Computed values

Within RPBE+D3, neutral interstitial S in ordered Sn0.5Ge0.5S0.5Se1.5 in P3m1 (24-atom cell, from the pure elements) (remark: doubtful: it includes the strain energy of another functional's geometry) is found to have a formation energy of 0.66 eV.
Within LDA, a neutral Al vacancy in GaAlN2 in P3m1 (36-atom cell, from the pure elements) (remark: doubtful: it includes the strain energy of another functional's geometry) is found to have a formation energy of 9.55 eV.